First-principles data

compound & case & functional & remark & log10 of the zero-point-corrected reverse rate per second (at 125 °C) & log10 of the zero-point-corrected reverse rate per second (at 400 °C) \\
\hline
a Si dangling bond (backed by two Ge and one O) near the interface of HfO2/SiO2 on Si0.75Ge0.25(001) strained to Si & 0.4 Å into the Si0.75Ge0.25 from interface 4, the lower (001) face of Si0.75Ge0.25 against SiO2, total charge 0, reaction: Si• + HF → Si-F + H & HISS + transition-state theory with a kT/h prefactor & one path at one site in one model; the released atom ends up bonded, not free; an end point may not be fully relaxed; more than one step, with one saddle converged; not checked against measurements & -22.1 & -7.6 \\
threefold-coordinated Si atom (O_3≡Si•) near the interface of SiO2 on Si(001) (model 2) & 2.6 Å into the amorphous SiO2 from interface 1, total charge 0, reaction: Si• + NH3 → Si-NH2 + H & r²SCAN+rVV10 + transition-state theory with a kT/h prefactor & one path at one site in one model; the bonds that change differ from those named; the released atom ends up bonded, not free; only one step of a longer route, starting from an intermediate; not checked against measurements & 1.1 & 6.2 \\
normal Si-O bond close to the Si(001)/Si4O5N2 interface & 1.4 Å into the amorphous Si4O5N2 from interface 1, total charge 0, reaction: among the atoms of Si-O + H2, a step that breaks H-H and forms Si-H and O-H & r²SCAN+rVV10 + transition-state theory with a kT/h prefactor & one path at one site in one model; a more direct path may be much lower; the products have a lower arrangement; not checked against measurements & 0.1 & 5.5 \\
V_O near the GeO2/Ge(001) interface & 5.1 Å into the amorphous GeO2 from interface 2, total charge 0, reaction: Ge-Ge + a free H atom → Ge• + H-Ge, or a bridge of H & HISS + transition-state theory with a kT/h prefactor & one path at one site in one model; not checked against measurements & -15.1 & -3.4 \\
Ga dangling bond back-bonded to three N atoms near the Al2O3/Al0.25Ga0.75N(0001) interface & 0.9 Å into the Al0.25Ga0.75N from interface 1, the Ga face, (0001), of Al0.25Ga0.75N against Al2O3, total charge 0, reaction: among the atoms of Ga-F + H2O, a step that breaks Ga-F, O-Al, Al-F and O-H and forms O-H, Al-O and Al-F & r²SCAN+rVV10 + transition-state theory with a kT/h prefactor & one path at one site in one model; a more direct path may be much lower; not checked against measurements & 0.3 & 5.7 \\
SiO2 on Si0.5Ge0.5(001) strained to Si & Si dangling bond (backed by two Si and one Ge, a centre of the Pb family) near the interface, 0.9 Å into the Si0.5Ge0.5 from interface 1, total charge 0, reaction: Si-H + HF → Si-F + H2 & r²SCAN+rVV10 + transition-state theory with a kT/h prefactor & one path at one site in one model; the products have a lower arrangement; not checked against measurements & -11.9 & -1.5 \\
Ga DB (As_2O back-bonded) near Al2O3/In0.5Ga0.5As(001) with cation termination & 0.5 Å into the In0.5Ga0.5As from interface 1, the upper cation-terminated (001) face of In0.5Ga0.5As against Al2O3, total charge 0, reaction: Ga-H + H2O → Ga-OH + H2 & r²SCAN + transition-state theory with a kT/h prefactor & one path at one site in one model; the products have a lower arrangement; not checked against measurements & -2.4 & 4.1 \\
an N dangling bond (backed by three Ga) near the interface of Al2SiO5 on GaN(0001) & 1.1 Å into the GaN from interface 2, the N face, (000-1), of GaN against Al2SiO5, total charge +1, reaction: among the atoms of N-H + H on an anion, a step that breaks N-H and O-H and forms N-H and O-H & HSE06 + transition-state theory with a kT/h prefactor & one path at one site in one model; a more direct path may be much lower; more than one step, with one saddle converged; not checked against measurements & -8.2 & 0.6 \\
a Ge dangling bond (backed by two Ge and one Si) near the interface of SiO2 on relaxed Si0.25Ge0.75(001) & 0.5 Å into the Si0.25Ge0.75 from interface 2, total charge 0, reaction: Ge• + NH3 → Ge-NH2 + H & HISS + transition-state theory with a kT/h prefactor & one path at one site in one model; the bonds that change differ from those named; the released atom ends up bonded, not free; an end point may not be fully relaxed; not checked against measurements & 5.8 & 9.0 \\
regular Si–O bond near the a-SiO2/β-Ga2O3(-201) interface & 1.7 Å into the amorphous SiO2 from interface 1, total charge 0, reaction: Si-O + H2 → Si-H + H-O & r²SCAN + transition-state theory with a kT/h prefactor & one path at one site in one model; the bonds that change differ from those named; an end point may not be fully relaxed; more than one step, with one saddle converged; not checked against measurements & -6.3 & 1.8 \\